Q: What does HSE06-D3(BJ)//r2SCAN+rVV10 give for the etch step (*O)SiF3 + F2(g) → *OF + SiF4(g) (F2 breaking the last Si-O back bond; once the site has reacted with 1 HF) on hydroxylated α-quartz SiO<sub>2</sub>(0001) (9.7 geminal silanols/nm²) (1.44 nm² cell)?
A: The calculated gap of the thin slab with its surface states (before the step) is 7.45 eV, the highest occupied level of the slab (before the step, relative to vacuum) is -9.12 eV, the lowest unoccupied level of the slab (before the step, relative to vacuum) is -1.67 eV, the calculated gap of the thin slab with its surface states (after the step, with any gaseous product gone) is 5.89 eV, the highest occupied level of the slab (after the step, with any gaseous product gone, relative to vacuum) is -9.05 eV and the lowest unoccupied level of the slab (after the step, with any gaseous product gone, relative to vacuum) is -3.16 eV.